Computed values

* Ti4Pd4Zn (space group No. 139): DFT-PBEsol elastic constant C33 197.4 GPa, elastic constant C44 54.92 GPa, Poisson's ratio (Hill average) 0.364, longitudinal speed of sound in a polycrystal 5.229 km/s, transverse speed of sound in a polycrystal 2.415 km/s, elastic Debye temperature 328.9 K
* Hf4TaNb2C7 (space group No. 8): SCAN density of states within about 0.4 eV of the Fermi level 0.252 states/eV per atom
* Ni2AlP (space group No. 14), (010) slab, 8.2 Å film: HISS (remark: doubtful: it includes the strain energy of another functional's geometry) surface energy 1.64 J/m²
* SrFeN2 (space group No. 14), (110) slab, 8.8 Å film: DFT-r2SCAN mean distance to the nearest neighbour 1.931 Å, distance between the film's outermost nuclei 7.997 Å, shortest distance between two atoms 1.635 Å
* Ti3MoC4 (space group No. 166), neutral molybdenum vacancy, 32-atom cell: DFT-r2SCAN mean outward shift of the defect site's first shell of neighbours 0.031 Å, largest shift of a host atom 0.052 Å
* Hf2RhZn, (110) surface slab, about 9 Å thick: DFT-HSE06 calculated band gap 0.00 eV
* Ga3Al3NAs5 (space group No. 6), neutral arsenic vacancy (site 4 of 5), 24-atom cell, from the pure elements: DFT-HSE06 (remark: doubtful: it includes the strain energy of another functional's geometry) formation energy 3.18 eV
* Ti3PN (space group No. 63): DFT-PBEsol volume 12.3 Å³ per atom